Computed values

FrInO<sub>2</sub> in I-42d, No. 122, +2% uniaxial strain along [100], other dimensions held; r2SCAN meta-GGA; strain energy E<sub>s</sub>: 2.656 meV per atom; uniaxial tensile stress (negative in compression): 1.929 GPa
LuY<sub>4</sub> in I4/m, No. 87; DFT (PBEsol); elastic stiffness coefficient c<sub>33</sub>: 64.06 GPa; elastic stiffness coefficient c<sub>44</sub>: 35.34 GPa; free-carrier plasma energy averaged over all directions: 3.897 eV; ħω_p,ab: 3.712 eV; unscreened plasma frequency along c: 4.241 eV; orientation-averaged ρλ product: 11.79 10⁻¹⁶ Ω m²
AuCd<sub>2</sub>GaTe<sub>4</sub> in I-42m, No. 121; HSE06 hybrid DFT; calculated band gap E<sub>g</sub>: 0.81 eV
Li2H6PtO6 in P-3, -2.25% biaxial strain in the (0001) plane; HSE06+D3; calculated direct gap E<sub>g</sub>,dir: 4.644 eV; strain energy E<sub>s</sub>: 3.778 meV per atom; mean in-plane normal stress in the tension-positive convention: -3.212 GPa
ordered BeZn<sub>0.5</sub>Cd<sub>0.5</sub>Te<sub>2</sub> in Pc, No. 7; TASK (remark: doubtful); electron effective mass m*: 0.62 mₑ
ScMnCuPt in F-43m, No. 216; DFT-LDA; mean atomic volume: 14.7 Å³/atom
SnSi<sub>2</sub> in C2/m, No. 12; PET-OMAD-S (machine-learned potential); G<sub>VRH</sub>: 32.53 GPa; Hill-averaged Young's modulus: 83.85 GPa; polycrystalline Poisson's ratio ν (Hill average): 0.289; Vickers hardness H<sub>V</sub> from an empirical formula: 4.911 GPa; v<sub>L</sub> (polycrystal): 5.235 km/s; transverse elastic wave velocity in the polycrystal: 2.852 km/s
TaTiFe<sub>4</sub> in F-43m, No. 216, on the lattice of HfTiFe4; r2SCAN+rVV10 (remark: doubtful); density of states within about 0.2 eV of the Fermi energy: 0.690 states/eV per atom; spin polarization near E<sub>F</sub>: -12.02 %; highest spin magnetic moment among all atomic sites: 2.484 μ_B